formula & space group & system & theory & result \\
\hline
ordered Ge0.25Si0.75 & P-4m2, tetragonal & substitutional gold on the germanium site, ordered phase of the alloy & DD-RSH-CAM & shortest Au–Si separation, defect charge +1 2.43 Å; Δr(Au) from the lattice site, q = +1 0.03 Å; shortest Au–Si separation, defect charge 0 2.41 Å; Δr(Au) from the lattice site, q = 0 0.02 Å; shortest Au–Si separation, defect charge -1 2.39 Å; Δr(Au) from the lattice site, q = -1 0.08 Å \\
zinc blende Ge0.5Si0.5 & F-43m, cubic & substitutional gold on the germanium site & DD-RSH-CAM & shortest Au–Si separation, defect charge -2 2.34 Å; Δr(Au) from the lattice site, q = -2 0.05 Å \\